crystal; system; method; remark; result
surface-hydroxylated bixbyite-structured In2O3(111) bearing 3.4 bridge-bonded OH per nm²; "surface In atom (bonded to 5 O, and to Br of the adsorbate; 1.6 Å below the adsorbate-free surface's top heavy atom) beside reacted HBr (split into Br (on In) and H (on O)), surface coverage 0.56 nm⁻²"; r²SCAN ΔSCF on r²SCAN+rVV10 geometries; "its lab check passed, but had no case like this; other products may be lower"; "core-level In 3d5/2 binding-energy shift (relative to the substrate's own line) 0.63 eV; initial-state part of the In 3d5/2 shift (relative to the substrate's own line) 0.62 eV; final-state (screening) part of the In 3d5/2 shift (relative to the substrate's own line) 0.01 eV"
clean InP(110); "surface In atom (bonded to 3 P, and to Cl of the adsorbate; 0.3 Å below the adsorbate-free surface's top heavy atom) beside reacted Si2Cl6 (split into Cl5Si2 (on P) and Cl (on In)), surface coverage 0.68 nm⁻²"; HSE06 ΔSCF on r²SCAN+rVV10 geometries; "its lab check passed, but had no case like this; other products may be lower"; core-level In 3d5/2 binding-energy shift (relative to the substrate's own line) 0.08 eV